Simulation summary

When CrW2CN2 (C2) (at 5 GPa) is calculated with PET-OMat-S (machine-learned potential), the atomic volume is 9.6 Å³ per atom.
We ran DFT (PBEsol) on Cd₂SrWO₆ (C2/m) and found that its formation energy is -1.92 eV/atom.
When Li₂TiF₆ (P3̄1m) is calculated with r2SCAN meta-GGA (remark: without LO-TO splitting), the highest-frequency Γ mode without LO–TO splitting is 605 cm^-1.
We ran DFT (PBEsol) on HfNb2Si2C5 (R3m) and found that its atomic volume is 12.8 Å³ per atom.
When Ta₄C₂PS (P6̄m2) is calculated with HSEsol, the calculated electronic band gap is 0.00 eV.
When ordered In₀.₇₅Ga₀.₂₅Sb (P4̄3m) is calculated with r2SCAN meta-GGA, the atomic volume is 33.6 Å³ per atom.
When ordered In₀.₄Ga₀.₂Al₀.₄N (Cm) is calculated with GW (G₀W₀@r²SCAN), the calculated electronic band gap is 2.38 eV.
When Ba₂Cu₂HfSe₅ (C2/m) is calculated with DFT-LDA (remark: doubtful: it includes the strain energy of another functional's geometry), the formation energy is -1.30 eV/atom.
We ran r²SCAN+D3(BJ) on Ca₂PbBr₆ (C2/m) ((001) in-plane biaxial strain of +2.4%) (remark: without LO-TO splitting) and found that its highest-frequency Γ mode without LO–TO splitting is 225 cm^-1.
When Mg₃InGe₈ (R3̄m) is calculated with vdW-DF2, the DOS near EF (about ±0.4 eV) is 0.309 states/eV per atom.
When AgPbSeF (P4/nmm) is calculated with HISS, the calculated electronic band gap is 2.24 eV.
When ZrSn (Cmcm) is calculated with DFT (PBEsol), the calculated electronic band gap is 0.00 eV.
We ran PET-OMAD-S (machine-learned potential) on LaGa₃ (Pmmn) and found that its modulus of rigidity (Hill average) is 40.10 GPa, its Young's modulus E in the Hill approximation is 101.9 GPa, its VRH Poisson's ratio is 0.271, its isotropic aggregate VP is 4.261 km/s, its aggregate shear-wave velocity VS is 2.389 km/s and its Debye temperature from elastic constants is 288.9 K.
When TiMo₂CN₂ (P3m1) is calculated with AM05, the DOS near EF (about ±0.2 eV) is 0.415 states/eV per atom and the largest single-site spin moment (m_max) is 0.000 Bohr magnetons.
When β-Nb₂N is calculated with DFT (PBEsol), the DOS near EF (about ±0.2 eV) is 0.390 states/eV per atom.
We ran MACE-MPA-0 (machine-learned potential) on RbErTe2 (R-3m) (remark: without LO-TO splitting) and found that its highest-frequency Γ mode without LO–TO splitting is 128 cm^-1.
We ran r²SCAN+rVV10 on Zn6SSe4Te (P3m1) and found that its formation energy is -0.78 eV/atom.
When In₂Ga₃P₃Te₃ (Pmm2) is calculated with MACE-MPA-0 (machine-learned potential), the atomic volume is 27.5 Å³ per atom.
When ordered In₀.₅Ga₀.₅P₀.₅As₀.₅ (Pmc2₁) is calculated with r2SCAN meta-GGA, the calculated electronic band gap is 0.96 eV.
When K₂HgSiSe₄ (I4̄2m) is calculated with PET-MAD-S 1.6 (machine-learned potential), the frequency of the lowest Γ-point optical mode (negative values denote imaginary frequencies) is 32.00 cm^-1.
We ran DFT (PBEsol) on SrAg₂Au (R3m) and found that its ρ × λ (directional average) is 16.21 10⁻¹⁶ Ω m², its in-plane ρλ product is 13.56 10⁻¹⁶ Ω m², its c-axis resistivity–mean free path product is 26.68 10⁻¹⁶ Ω m², its VRH Poisson's ratio is 0.316, its isotropic aggregate VP is 3.020 km/s and its aggregate shear-wave velocity VS is 1.566 km/s.
When SiSe2F5 (C2/m) is calculated with r²SCAN+D4, the DOS near EF (about ±0.4 eV) is 0.124 states/eV per atom.
We ran DFT (PBEsol) on LaRu₂Zn₃ (P6/mmm) and found that its formation energy is -0.15 eV/atom.
We ran PET-OMAD-S (machine-learned potential) on Ni2B (I4/mcm) (+2.4% uniaxial strain along [001]) (remark: without LO-TO splitting) and found that its highest-frequency Γ mode without LO–TO splitting is 493 cm^-1.